Crystal & Symmetry & Case & Method & Result & measured \\
\hline
Cs2LiCrCl6 & P-3m1 & - & r2SCAN+U+rVV10 & average volume per atom 26.2 Å^3/atom & - \\
Li$_{3}$AlS$_{3}$ & No. 5 & - & r2SCAN+rVV10 & magnetic moment per atom 0.00 Bohr magnetons per atom & - \\
LiFeVO4 & Cmcm & - & r2SCAN+U & magnetic moment per atom 0.00 Bohr magnetons per atom & - \\
PdGeS & No. 198 & - & HSE06 & calculated smallest direct band-gap energy E$_{g}$,dir 1.09 eV & - \\
LiVF$_{3}$ & No. 161 & - & r2SCAN+U & largest site-resolved magnetic moment 2.28 Bohr magnetons; saturation magnetization 0.64 T; energy change from FM to the most stable non-FM ordering 1.2 meV per magnetic atom & - \\
Ho$_{5}$Tl$_{3}$ & No. 12 & - & PBEsol with the coupling to phonons & electronic specific heat coefficient γ 34.65 mJ/(mol K²) & - \\
TiMn4BeGa2 & R3m & - & r2SCAN & largest site-resolved magnetic moment 3.56 Bohr magnetons; saturation magnetization 0.54 T; Fermi-level spin polarization magnitude 18 %; energy change from FM to the most stable non-FM ordering -165 meV per magnetic atom & - \\
Sc$_{2}$Cl$_{3}$ (scandium sesquichloride) & No. 12 & - & HSE06 & calculated smallest direct band-gap energy E$_{g}$,dir 1.14 eV & - \\
CaNi$_{2}$PtO$_{6}$ & No. 5 & - & r2SCAN & largest site-resolved magnetic moment 1.60 Bohr magnetons; saturation magnetization 0.00 T; energy change from FM to the most stable non-FM ordering -3.8 meV per magnetic atom & - \\
TlIO$_{3}$ (thallium(I) iodate) & No. 160 & - & evGW0 from PBE & smallest direct gap from eigenvalue self-consistent GW0 4.31 eV & - \\
KPdCrF6 & R3 & - & r2SCAN & heat of formation -2.54 eV atom⁻¹ & - \\
TaO(AsO4) & P4/n & - & r2SCAN & magnetic moment per atom 0.00 Bohr magnetons per atom & - \\
Li$_{2}$Ni$_{3}$F$_{12}$ & No. 149 & - & r2SCAN & theoretical density 4.18 g/cm^3; ΔE vs. competing phases 39 meV/atom; cohesive energy per atom 3.80 eV atom⁻¹ & - \\
rock-salt manganese(II) oxide & - & - & spin-polarised G0W0@HSE06 & HSE06+G0W0 offset of the lowest empty d level above the conduction band minimum 2.02 eV & - \\
Li$_{8}$SnSi & No. 160 & - & derived from the RPA on formation and cohesion (on r2SCAN's orbitals) & ΔE$_{f}$ per Li atom (RPA) -0.35 eV & - \\
BaCo(TeO3)2 & P21 & - & r2SCAN+U & largest site-resolved magnetic moment 2.55 Bohr magnetons; saturation magnetization 0.00 T; energy change from FM to the most stable non-FM ordering -6 meV per magnetic atom & - \\
GdIn3 & Pm-3m & - & r2SCAN & bulk modulus K 60 GPa & - \\
LiYPb$_{2}$ & No. 129 & - & r2SCAN & modulus of elasticity in shear 25 GPa; E-modulus 65 GPa & - \\
LiCr$_{4}$O$_{2}$N$_{3}$ & No. 166 & - & r2SCAN & magnetic moment per atom 0.00 Bohr magnetons per atom & - \\
Ba$_{2}$LaSbO$_{6}$ & No. 12 & - & r2SCAN & theoretical density 6.49 g/cm^3; ΔE vs. competing phases -91 meV/atom; cohesive energy per atom 5.62 eV atom⁻¹ & - \\
KBaBiTeO6 & P4/nmm & - & HSE06 & heat of formation -1.65 eV atom⁻¹ & - \\
Rh2O3(II)-type ferric oxide & - & - & r2SCAN+U+rVV10 & magnetic moment per atom 0.00 Bohr magnetons per atom & Fe2O3 (γ, Fd-3m): saturation moment per atom 0.48 μB (per Fe8/3O4 formula unit) \\
Sc$_{2}$MgAu$_{4}$Al$_{2}$ & No. 38 & spin-paired calculation & r2SCAN & modulus of elasticity in shear 30 GPa; E-modulus 83 GPa & - \\
K$_{2}$Mn(SeO$_{3}$)$_{2}$ & No. 166 & - & r2SCAN & calculated bandgap energy 3.14 eV & - \\